First-principles data

tetragonal La4Sb2Te (I-42d, no. 122) | revTPSS | volume 31.9 Å³ per atom
hexagonal DyNi3Be2 (P6/mmm, no. 191), spin-orbit: if heavy | phonons alone in r2SCAN, at 300 K | phonon-limited resistivity at 300 K in r2SCAN, with any correction for spin-orbit coupling 12.12 μΩ cm | mean free path of electrons at 300 K in r2SCAN, with any correction for spin-orbit coupling 9.9 nm
monoclinic GaAl2N3 (Cm, no. 8), (1 0 1) facet | DFT (r2SCAN) | surface energy 2.23 J/m²
Ba3Zn2Sb4 (C2/m) | r2SCAN+rVV10 | net moment 0.00 μB per atom
spinel cobalt chromite, temperature: 300, mass of: Cr, mass: 27.0 | Boltzmann equation in r2SCAN, with Cr's mass set to 27 | mean width of the phonons, as a share of their frequency, at 300 K by the Boltzmann equation in r2SCAN, with one element's mass changed 0.50 % | share of the lattice thermal conductivity that is tunnelling between modes at 300 K by the Boltzmann equation in r2SCAN, with one element's mass changed 2.00 % | share of the heat-carrying phonons' scattering that is by four-phonon collisions at 300 K by the Boltzmann equation in r2SCAN, with one element's mass changed 4.0 % | free path beyond which half of the heat is carried at 300 K by the Boltzmann equation in r2SCAN, with one element's mass changed 151.9 nm
trigonal Ga2Al4O9 (P-3c1, no. 165), (01-12) facet | DFT (r2SCAN) | surface energy 1.79 J/m²
hexagonal Zr2AlN (P63/mmc, no. 194) | DFT (r2SCAN) | phonon-limited resistivity at 300 K along the best direction in r2SCAN 22.50 μΩ cm | ratio of the highest to the lowest resistivity by direction in r2SCAN 1.34 | phonon-limited resistivity at 77 K by Ziman's formula in r2SCAN 2.69 μΩ cm | rise of the phonon-limited resistivity with temperature at 300 K in r2SCAN 0.401 % per K | Drude lifetime of the electrons at 300 K in r2SCAN 11.9 fs | plasma energy in r2SCAN 4.08 eV
tetragonal magnesium indium telluride (I-4, no. 82) | phonons at Γ and the response to a field (r2SCAN+rVV10) | static permittivity, as AMSET was given it 10.3 | polar phonon's effective energy 21 meV